Compound; Space group; System; Method; Remark; Result
B5N2P2As; I-4m2; -; HSE06; -; "computed maximum gap around the Fermi energy 1.075 eV; computed energy of the lowest unoccupied state relative to the highest occupied state 1.075 eV"
rhombohedral Ba2Pt6GaAs; R-3m; (11-20) face, t_film = 10.0 Å; r²SCAN; -; "average nearest-neighbor distance 2.613 Å; distance between the top and bottom atomic planes of the slab 9.120 Å; minimum nearest-neighbour distance 2.427 Å"
AgCu8Sn3; C2; -; PBEsol; doubtful; density of states N(E) averaged over approximately E_F ± 0.4 eV 0.258 states/eV per atom
Ni5GeSi; P4/mmm; neutral Si-on-Ge antisite, 28-atom cell; r²SCAN; -; "mean radial shift ⟨Δr⟩ of the defect's first neighbours (negative if inward) -0.029 Å; largest displacement of a host atom 0.030 Å"